First-principles data

crystal  case  theory  remark  orders of magnitude by which uptake on Mo(110) is faster than on Si3N4 at 150 °C  orders of magnitude by which uptake on Mo(110) is faster than on Si3N4 at 250 °C  orders of magnitude by which uptake on Mo(110) is faster than on Si3N4 at 350 °C
bare Mo(110) versus amorphous Si3N4 with 4.3 NH2 and 4.3 NH per nm²  initial uptake of Mo(CO)6 after the inhibitor butyl(dimethylamino)dimethylsilane (100 Pa; a layer with a one-molecule gap in each cell wherever it stays), precursor at 10 Pa  transition-state theory on r2SCAN+rVV10 (no better than guessing on published processes)  this method missed its lab check on sticking probabilities; first steps on ideal surfaces, not a film's selectivity; one patch of a glass that a learned potential made; the slab has a lower form; this approach missed its lab check on selectivity; uptake on Mo(110) may be too high  11.8  10.3  9.3